Simulation summary

Within r2SCAN+D3(BJ), an isolated sheet of HfSeTe in Pm (1 layer) is found to have an EA of 4.92 eV.
LuCuO₂(11-20) surface in R-3m (6.8 Å film) was studied in MS1, where its EA equals 1.99 eV.
Na₂TiNi₂S₄(010) surface in C2/m (7.0 Å film) was studied in HSE06 (remark: doubtful), where its EA equals 4.76 eV.
Cs₂LiSb(010) surface in Cmcm (8.7 Å film) was studied in rev-vdW-DF2, where its EA equals 1.56 eV.
Ca₃HfZr₂N₆(100) surface in C2/m (14.1 Å film) was studied in PBEsol, where its EA equals 2.88 eV.
Within BEEF-vdW, LaBiO₃(100) surface in Pnma (9.7 Å film) is found to have an EA of 3.26 eV.
Within HISS, a (11-20)-oriented film of RbScS₂ (about 10 Å thick, with Cs for the outermost Rb) is found to have an EA of 1.69 eV.
In₂Al₃P₂As₃(100) surface in C2 (4.5 Å film) was studied in vdW-DF, where its EA equals 4.43 eV.
An isolated sheet of ordered PtS₀.₅Se₁.₅ in Pm (2 layers) was studied in rVV10 (remark: doubtful), where its EA equals 5.14 eV.
MgH₂OCl₂(001) surface in Pnma (16.9 Å film) was studied in HSE06, where its EA equals 3.23 eV.
ordered GaAs₀.₈Sb₀.₂(100) surface in I-4m2 (6.1 Å film) was studied in HISS, where its EA equals 4.58 eV.
AlB₂PAs₂(100) surface in Imm2 (5.3 Å film) was studied in HSE06, where its EA equals 5.54 eV.
The (11-20) surface of BaBi2O6 in P-31m (5.6 Å film) was studied in PBEsol, where its EA equals 5.97 eV.
K₂CdSbH(010) surface in P2₁/m (9.6 Å film) was studied in HSE06, where its EA equals 1.76 eV.
Within LDA, SnGeSi(010) surface in Imma (4.2 Å film, hydrogen-capped) is found to have an EA of 3.59 eV.
CsBr₂(110) surface in I4/mmm (3.4 Å film) was studied in HISS+SOC, where its EA equals 2.66 eV.
An isolated sheet of ReSTe in P-1 (3 layers) was studied in rVV10, where its EA equals 4.28 eV.
Within rVV10, an isolated sheet of Y₂CI₂ in P-3m1 (1 layer) is found to have an EA of 4.69 eV.
CsCaInBr₆(11-20) surface in P312 (10.8 Å film) was studied in PBEsol, where its EA equals 4.21 eV.
Within PBEsol, SrCuBi(11-20) surface in P-6m2 (4.5 Å film) is found to have an EA of 2.95 eV.
Within PBEsol, the (10-10) surface of LiAuH2 in R-3m (9.1 Å film) is found to have an EA of 3.57 eV.
Mg₂CdZnSe₄(100) surface in I-42m (5.9 Å film) was studied in HSE06, where its EA equals 4.88 eV.
Within HISS, bromine incorporated on the iodine sublattice (site 1 of 2) in a sheet of ZrI₂ (1 in 24) is found to have an EA of 3.69 eV.
Ga₂Al₂NP₃(11-20) surface in R3m (9.2 Å film) was studied in PBEsol, where its EA equals 4.27 eV.